Simulation summary

Ti-Ru-Ir compound Ti$_3$Ru$_4$Ir (#166); PET-MAD-S 1.6 (machine-learned potential); lowest optical-branch frequency at the BZ center (negative for an imaginary mode) 102.2 1/cm
Ca3Zn3BiP2H3 (R3); r2SCAN+SOC; conduction-band effective mass 0.43 m0
Y-Lu-Al compound Y$_3$LuAl$_4$ (#229); r2SCAN+SOC; heat of formation -0.4 eV/atom
Sc$_2$InAlN$_4$ (scandium indium aluminum nitride) (#99), +2.25% (001) biaxial strain, out-of-plane dimension fixed; TASK; calculated energy gap 1.1 eV
WMoSe4 (Cm); GFN1-xTB (tight binding) (remark: doubtful: it relaxed to a cell whose proportions differ from the given one's by over 8%); atomic volume 19 Å³/atom
AlO (aluminium(II) oxide) (#44), constrained to the GaO lattice; SG4; lowest optical-branch frequency at the BZ center (negative for an imaginary mode) 191.6 1/cm
Zr-Cu-Ga compound ZrCuGa (#216); vdW-DF-cx; heat of formation -0.4 eV/atom
Ti-Pd compound Ti$_5$Pd (#65), under uniaxial strain of +3% in the [100] direction; hybrid DFT (HSE06); calculated energy gap 0.0 eV
Sc$_2$CH$_2$ (#164), (0001) in-plane biaxial strain of +0.5%; DFT (r2SCAN); DOS near E$_F$ (about ±0.2 eV) 0.115 states/eV per atom; ΔE vs. the undeformed cell 0.500 meV/atom; mean in-plane stress (negative in compression) 1.449 GPa
Mg-Au-Zn compound Mg$_2$AuZn$_3$ (#166); MACE-MPA-0 (machine-learned potential); atomic volume 17 Å³/atom
LaNiPdAs$_2$ (lanthanum nickel palladium arsenide) (#119); DFT (r2SCAN); lowest optical-branch frequency at the BZ center (negative for an imaginary mode) -26.59 1/cm
Na2CdSiSe2Te2 (C2); SCAN+rVV10 (remark: doubtful: it includes the strain energy of another functional's geometry); heat of formation -0.7 eV/atom
XA-type CoFe$_2$Si, +1.5% (001) biaxial strain, out-of-plane dimension fixed; hybrid DFT (HSE06) (remark: doubtful: the run may have ended in a false, metastable or unconverged electronic or spin state); lowest optical-branch frequency at the BZ center (negative for an imaginary mode) -509.5 1/cm
CdZnSnSe$_4$ (cadmium zinc tin selenide) (#82), (001) in-plane biaxial strain of +2%; HSEsol; calculated energy gap 1.6 eV
In$_2$GaAlAs$_4$ (indium gallium aluminum arsenide) (#25); PET-MAD-S 1.6 (machine-learned potential); Tr(κ$_L$)/3 at room temperature 16.71 W m⁻¹ K⁻¹; orientation-averaged phonon thermal conductivity at room temperature for isotopically pure material 16.79 W m⁻¹ K⁻¹
Hf4N3 (I4/mmm), on the lattice of Nb4N3; DFT (PBEsol); bulk resistivity at room temperature 26 μΩ-cm